Computed values

hybrid DFT (HSE06) gives Sb at the Ta position (Sb(Ta)) in ferroelectric TaLiO₃ (space group R3c) (1/14 substitution) a substitution energy of 5.58 eV.

DFT-PBEsol gives Ga at the Al position (Ga(Al)) in AlSi₂O₆ (space group C222) (1/4 substitution) a substitution energy of 3.21 eV.

PET-OMAD-S (machine-learned potential) gives Se substituting for As (site 2 of 3) in In5AlN3As3 (space group Cm) (1 in 9) a substitution energy of -0.94 eV.

r²SCAN+D3(BJ) gives As at the P position (As(P)) (site 2 of 6) in GaB₂P₃ (space group Cm) (1/12 substitution) a substitution energy of 0.55 eV.

MACE-MPA-0 (machine-learned potential) gives Mo at the In position (Mo(In)) (6-fold site) in Pt₂In₃ intermetallic (space group P3̄m1) (1/18 substitution) a substitution energy of 2.09 eV.

DFT-PBEsol gives Mg at the vanadium position (Mg(V)) (site 1 of 3) in vanadium sulfide V₅S₈ (space group C2/m) (1/10 substitution) a substitution energy of 0.15 eV.

DFT-PBEsol gives Sn at the Ir position (Sn(Ir)) in scandium iridium telluride Sc₆IrTe₂ (space group P31m) (1/6 substitution) a substitution energy of 0.64 eV.

DFT-PBEsol predicts that Ge substituting for B (site 2 of 2) in AlB2P3 (space group P63mc) (1 in 16) has a substitution energy of 1.49 eV.

hybrid DFT (HSE06) gives Ru at the Ir position (Ru(Ir)) in barium iridium nickel silicide BaIrNiSi₂ (space group I4̄m2) (1/5 substitution) (remark: doubtful: it includes the strain energy of another functional's geometry) a substitution energy of 0.13 eV.

PET-OMAD-S (machine-learned potential) gives As at the Te position (As(Te)) (site 1 of 2) in Y₄SiGeTe₂ (space group P2/m) (1/8 substitution) a substitution energy of 0.63 eV.

DFT (r2SCAN) predicts that O substituting for N (next to 4 Ga) in Ga4AlN5 (space group Imm2) (1 in 25) has a substitution energy of -0.55 eV.

PET-OMAD-S (machine-learned potential) gives Si substituting for Sb (3-fold site) in KV3Sb5 (space group P6/mmm) (1 in 15) a substitution energy of 0.33 eV.